Simulation summary

1. one Fe atom on free-standing monolayer h-BN with a six-atom hole (one ring) whose 6 rim atoms each carry one H: r2SCAN+rVV10 (remark: not checked against measurements; assumes that the spin changes freely) trans-sheet penetration energy barrier measured from the as-landed position 0.71 eV
2. one B atom on free-standing monolayer h-BN with a 21.8° tilt boundary of pentagons and heptagons, with B-B bonds, relaxed defect asymmetric between its two sides, one designated the upper: RPBE-D3(0) on r2SCAN+rVV10 geometries (remark: r2SCAN+rVV10 missed the one such barrier measured; bonds of the sheet break open; the top is no saddle, but the path's highest minimum; only between two bound sites, not for getting free; leaving the opening costs more; changing places with one of the sheet's atoms may be far easier; partly strain, at r2SCAN+rVV10's lattice constant) penetration barrier from the upper side, relative to the initially adsorbed state 0.79 eV, barrier to pass through the sheet from where it lands, from below 0.00 eV